Computed values

According to ωB97M-V//r2SCAN+rVV10, an inhibitor layer of methoxytrimethylsilane (bound by SiMe3(OMe) + H* → SiC3H9* + CH4O) on a-SiO$_2$ with a surface OH coverage of 4.1 per nm² (1.45 nm² cell) (remark: r2SCAN+rVV10 missed its lab check on layers' densities and losses; one patch of a glass that a learned potential made; the slab has a lower form; this layer may not form) has a saturation coverage (until sites run out or further molecules gain over 0.5 eV less than the first) of 2.8 molecules per nm².
According to ωB97M-V//r2SCAN+rVV10, an inhibitor layer of N,N-dimethylaniline (bound by PhNMe2 → PhNMe2*) on amorphous Al2O3 with 7.2 OH per nm² (1.11 nm² cell) (remark: r2SCAN+rVV10 missed its lab check on layers' densities and losses; another form might fill its gaps; one patch of a glass that a learned potential made; the slab has a lower form; this layer may not form) has a saturation coverage (until sites run out or further molecules gain over 0.5 eV less than the first) of 0.9 molecules per nm².
According to optB88-vdW//r2SCAN+rVV10, an inhibitor layer of trichloro(propyl)silane (bound by Si(nPr)Cl3 → SiC3H7* + 3 Cl*) on bare W(110) (1.48 nm² cell) (remark: r2SCAN+rVV10 missed its lab check on layers' densities and losses) has a saturation coverage (until sites run out or further molecules gain over 0.9 eV less than the first) of 1.3 molecules per nm².
According to RPBE//r2SCAN+rVV10, an inhibitor layer of 1-hexene (bound by BuCHCH2 → C6H11* + ½ H2) on Cu(111) (clean surface) (1.48 nm² cell) (remark: r2SCAN+rVV10 missed its lab check on layers' densities and losses; the full layer is unfavourable at 200 °C and 100 Pa) has a saturation coverage (until sites run out or further molecules gain over 0.5 eV less than the first) of 2.7 molecules per nm².
At the rev-vdW-DF2//r2SCAN+rVV10 level, an inhibitor layer of butylphosphonic acid (bound by BuPO3H2 → PC4H10O3* + ½ H2) on Co(0001) (clean surface) (1.47 nm² cell) (remark: r2SCAN+rVV10 missed its lab check on layers' densities and losses) shows a saturation coverage (until sites run out or further molecules gain over 1.4 eV less than the first) of 5.4 molecules per nm².
According to rev-vdW-DF2//r2SCAN+rVV10, an inhibitor layer of diethyl disulfide (bound by Et2S2 → 2 C2H5S*) on bare Ru(0001) (1.57 nm² cell) (remark: r2SCAN+rVV10 missed its lab check on layers' densities and losses) has a saturation coverage (until sites run out or further molecules gain over 2.2 eV less than the first) of 2.5 molecules per nm².
According to r2SCAN+rVV10, an inhibitor layer of bis(dimethylamino)dimethylsilane (bound by SiMe2(NMe2)2 + H* → SiC4H12N* + C2H7N) on amorphous HfO2 with 6.7 OH per nm² (1.19 nm² cell) (remark: this method missed its lab check on layers' densities and losses; one patch of a glass that a learned potential made; sensitive to the site; the full layer is bonded otherwise than a lone molecule) has a saturation coverage (until sites run out or further molecules gain over 0.6 eV less than the first) of 1.7 molecules per nm².
At the HSE06-D3(BJ)//r2SCAN+rVV10 level, an inhibitor layer of acetic acid (bound by AcOH + H* → C2H3O2* + H2) on H-capped silicon (100)-(2×1) surface, one H on each atom of the dimers (1.18 nm² cell) (remark: r2SCAN+rVV10 missed its lab check on layers' densities and losses; this layer may not form) shows a saturation coverage (until sites run out or further molecules gain over 0.5 eV less than the first) of 6.8 molecules per nm².
At the rev-vdW-DF2//r2SCAN+rVV10 level, an inhibitor layer of pivalic acid (bound by tBuCOOH → C5H9O* + O* + ½ H2) on Mo(110) (clean surface) (1.54 nm² cell) (remark: r2SCAN+rVV10 missed its lab check on layers' densities and losses; the first product reacted further) shows a saturation coverage (until sites run out or further molecules gain over 2.0 eV less than the first) of 2.6 molecules per nm².
According to optB88-vdW//r2SCAN+rVV10, an inhibitor layer of pinacolborane (bound by HBpin + H* → BC6H12O2* + H2) on amorphous Si$_3$N$_4$ film surface with NH$_2$ and NH site densities of 4.3 and 4.3 nm⁻², respectively (1.16 nm² cell) (remark: r2SCAN+rVV10 missed its lab check on layers' densities and losses; one patch of a glass that a learned potential made; the slab has a lower form) has a saturation coverage (until sites run out or further molecules gain over 0.5 eV less than the first) of 2.6 molecules per nm².
At the RPBE//r2SCAN+rVV10 level, an inhibitor layer of acetic acid (bound by AcOH → C2H3O2* + ½ H2) on Pt(111) (clean surface) (1.67 nm² cell) (remark: r2SCAN+rVV10 missed its lab check on layers' densities and losses) shows a saturation coverage (until sites run out or further molecules gain over 0.5 eV less than the first) of 6.0 molecules per nm².
At the rev-vdW-DF2//r2SCAN+rVV10 level, an inhibitor layer of acetylacetone (enol) (bound by Hacac + OH* → C5H7O2* + H2O) on hydroxylated m-ZrO$_2$($\bar{1}$11) with 4.5 × 10¹⁴ bridging OH/cm² (1.33 nm² cell) (remark: r2SCAN+rVV10 missed its lab check on layers' densities and losses) shows a saturation coverage (until sites run out or further molecules gain over 1.0 eV less than the first) of 3.0 molecules per nm².
According to r2SCAN+rVV10, an inhibitor layer of acetylacetone (enol) (bound by Hacac → C5H7O2* + H*) on clean C54-TiSi$_2$(001) (1.57 nm² cell) (remark: this method missed its lab check on layers' densities and losses; the slab has a lower form) has a saturation coverage (until sites run out or further molecules gain over 1.7 eV less than the first) of 2.6 molecules per nm².
At the RPBE//r2SCAN+rVV10 level, an inhibitor layer of 1,3-dimethylimidazol-2-ylidene (bound by IMe → C5H7N2* + ½ H2) on clean TiN(100) surface (1.78 nm² cell) (remark: r2SCAN+rVV10 missed its lab check on layers' densities and losses) shows a saturation coverage (until sites run out or further molecules gain over 0.5 eV less than the first) of 2.8 molecules per nm².